At the PBEsol level, Ni3PO7 [R3m] (remark: not the ground state; doubtful) shows an electronic DOS in a window of about ±0.4 eV centered on the Fermi energy of 0.647 states/eV per atom.
At the MS0 level, CoNi3 [P4/nmm] shows an electronic DOS in a window of about ±0.2 eV centered on the Fermi energy of 0.943 states/eV per atom, a spin polarization P close to the Fermi level of -67.13 % and a largest on-site spin moment of 1.817 μ_B. Experiment gives CoNi3 (Fm-3m) an ordered moment of 1.9 μB (for Co, neutron diffraction).
At the HSE06 level, NiAs-type ZrTe [P63/mmc] shows an electronic DOS in a window of about ±0.2 eV centered on the Fermi energy of 0.308 states/eV per atom.
At the PET-OMat-S (machine-learned potential) level, intermetallic CuRuTa2 [P4/mmm, tetragonal] shows a polycrystalline shear modulus in the Voigt-Reuss-Hill approximation of 32.48 GPa, an aggregate Young's modulus Y (VRH) of 92.79 GPa, an elastic tensor component C11 of 227.8 GPa, an elastic tensor component C12 of 218.2 GPa, an elastic tensor component C13 of 205.8 GPa and an elastic tensor component C33 of 232.7 GPa.
At the MS2 level, intermetallic LaAu2Zn2 [I4/mmm, tetragonal] shows a volume of 20.2 Å³/atom.
According to HSE12, Ni5GaP [P4/mmm] (-1.6% biaxial strain in the (100) plane) has a volume of 11.0 Å³/atom.
According to r²SCAN0, barium scandium bismuth oxide (Ba2ScBiO6) [Fm-3m, cubic] has a computed energy gap of 4.47 eV.
At the HSE06+D3 level, SiH2Br2 [C2/c, monoclinic] shows a volume of 24.9 Å³/atom.
According to PET-OMat-S (machine-learned potential), intermetallic Zr4Fe2IrRh [P4/mmm, tetragonal] has a volume of 17.2 Å³/atom.
At the TASK level, SiTe [Cmc21, orthorhombic] (+1.5% uniaxial strain along [001]) (remark: doubtful) shows a conduction-band effective mass of 0.54 m0.
According to BEEF-vdW, rhombohedral Bi [R-3m] (+1.5% shear strain between [1-100] and [11-20]) (remark: doubtful: the k-mesh, or the interpolation on it, may be too coarse) has an electronic DOS in a window of about ±0.2 eV centered on the Fermi energy of 0.112 states/eV per atom.
According to r²SCAN, Ca2Hg3Cu2 [C2/m] has a Hg-site bond distance averaged over the first neighbor shell of 3.054 Å.
At the r²SCAN level, mercury rhodium fluoride (HgRhF6) [R-3, rhombohedral] shows a lattice parameter along the a axis of 5.147 Å, a unit-cell edge length c of 14.64 Å, a D_calc of 6.193 g/cm³ and an average nearest-neighbor distance ⟨dNN⟩ of 1.965 Å. In experiments on it, a = 5.133 Å (LiSbF6 type).
At the r²SCAN level, silver indium aluminum oxide (AgInAl2O4) [P-6m2, hexagonal] shows a volume of 11.4 Å³/atom.
According to PBEsol, potassium mercury chloride (KHg2Cl5) [Immm, orthorhombic] has a lowest Γ-point phonon frequency excluding acoustic modes (imaginary reported as negative) of -70.32 cm-1.
According to HSE06@PBE, PbGe2SeTe2 [Cm, monoclinic] has a computed lowest direct band-gap energy E_dir of 0.909 eV.